{"formula": "near-interface O vacancy with added NH, for a-HfO2 on a-In2O3", "case": "z = 0.6 Å into amorphous In2O3, with z = 0 at interface 1", "xc": "hybrid DFT (HSE06)", "remark": "one site in one model; not checked against measurements", "NH-radical binding energy (bound if >0), q = +1 before and after binding [eV]": 2.95, "NH-radical binding energy (bound if >0), q = 0 before and after binding [eV]": 3.95}
{"formula": "an O vacancy with added NH near the interface of amorphous SiO2 on amorphous InGaZnO4", "case": "1.3 Å into the amorphous InGaZnO4 from interface 1", "xc": "hybrid DFT (HSE06)", "remark": "one site in one model; a lower structure may be missing; the passivant doesn't stay bonded at the defect; includes a wider rearrangement of the stack; not checked against measurements", "NH-radical binding energy (bound if >0), q = +2 before and after binding [eV]": 1.72}
{"formula": "near-interface O vacancy with added NH, for a-Al2O3 on a-InGaZnO4", "case": "z = 0.4 Å into amorphous Al2O3, with z = 0 at interface 2", "xc": "HISS", "remark": "one site in one model; includes a wider rearrangement of the stack; an unsure charge correction; a lower structure may be missing; not checked against measurements", "energy released on capture of a gas-phase NH radical (EF = E_VBM + Eg in amorphous InGaZnO4) [eV]": 4.64}